Calculated properties

| Compound | System | Theory | Remark | ¹⁷O quadrupolar coupling constant C_Q [MHz] |
|---|---|---|---|---|
| a-InGaZnO (In:Ga:Zn = 3:1:1) | O atom (bonded to 3 In and 1 Ga at 1.85 to 2.59 Å), quenched, defect-free, sample ID 8 | HSE06 on r2SCAN geometries | such values missed their lab check; a learned potential made the glass | 3.42 |
| amorphous Ga-Zn oxide (Ga:Zn = 1:1) | O atom (bonded to 1 Ga and 2 Zn; 3.97 Å from the defect) at interstitial H (charge +1; as a hydroxyl; nearest metals Zn at 2.4 Å, Ga at 2.4 Å, Zn at 2.4 Å, Ga at 2.6 Å and Zn at 3.0 Å) | HSE06 on r2SCAN geometries | such values missed their lab check; a learned potential made the glass | 5.23 |